r2SCAN meta-GGA run on AgAuTa2S6 in C2/m, monoclinic finished: mixing energy relative to AgTaS3 and AuTaS3 in the Cmcm structure = -4.895 meV/atom